Compound & Symmetry & Case & Method & Result \\
\hline
AgLuS$_2$ & #166 & - & PBEsol & elastic constant C13 59.72 GPa; elastic constant C33 91.84 GPa; elastic constant C44 5.24 GPa; Poisson's ratio (Hill average) 0.400 \\
Sr$_3$Fe$_2$O$_4$Br$_2$ & #139 & keeping the Sr$_3$Fe$_2$O$_4$Cl$_2$ lattice & r²SCAN & elastic constant C13 52.57 GPa; elastic constant C33 109.2 GPa; elastic constant C44 50.90 GPa; largest spin moment on one atom 3.452 μB; Poisson's ratio (Hill average) 0.267; longitudinal speed of sound in a polycrystal 5.369 km/s \\
CsNa$_2$Sb & #166 & - & PBEsol & elastic constant C13 2.48 GPa; elastic constant C33 9.46 GPa; elastic constant C44 6.26 GPa; Poisson's ratio (Hill average) 0.171; longitudinal speed of sound in a polycrystal 2.616 km/s; transverse speed of sound in a polycrystal 1.648 km/s \\
Pb$_4$Mg$_2$Se$_5$Te & #164 & - & r²SCAN & elastic constant C13 38.56 GPa; elastic constant C33 87.27 GPa; elastic constant C44 38.86 GPa; Poisson's ratio (Hill average) 0.270; longitudinal speed of sound in a polycrystal 3.607 km/s; transverse speed of sound in a polycrystal 2.026 km/s \\
KZrTe$_2$ & #160 & - & r²SCAN & elastic constant C13 24.41 GPa; elastic constant C33 67.80 GPa; elastic constant C44 23.03 GPa; Poisson's ratio (Hill average) 0.260; longitudinal speed of sound in a polycrystal 3.600 km/s; transverse speed of sound in a polycrystal 2.049 km/s \\
RbZnP & P-6m2 & - & LDA & elastic constant C13 11.73 GPa; elastic constant C33 63.85 GPa; elastic constant C44 18.01 GPa; Poisson's ratio (Hill average) 0.229; longitudinal speed of sound in a polycrystal 4.506 km/s; transverse speed of sound in a polycrystal 2.671 km/s \\
MgZn$_2$SeTe$_2$ & #156 & - & r²SCAN & elastic constant C13 29.23 GPa; elastic constant C33 93.48 GPa; elastic constant C44 17.81 GPa; Poisson's ratio (Hill average) 0.309; longitudinal speed of sound in a polycrystal 3.961 km/s; transverse speed of sound in a polycrystal 2.082 km/s \\
MgFeRh4Al2 & P4/mmm & - & r²SCAN & elastic constant C13 123.2 GPa; elastic constant C33 325.5 GPa; elastic constant C44 116.0 GPa; largest spin moment on one atom 3.439 μB; Poisson's ratio (Hill average) 0.260; longitudinal speed of sound in a polycrystal 6.370 km/s \\